O vacancy with 2 H atoms added near the interface between orthorhombic HfO₂(100) and amorphous SiO₂, 0.7 Å from interface 1, on the orthorhombic HfO₂ side
functional: HISS
remark: one site in one model; shallow levels aren't counted; the passivant doesn't stay bonded at the defect; a charge that is stable in HSE06 wasn't tried in r2SCAN; its depth differs with its charge
stable charge with the Fermi level at the VBM of orthorhombic HfO2: 4 e
stable charge with the Fermi level at the CBM of orthorhombic HfO2: -1 e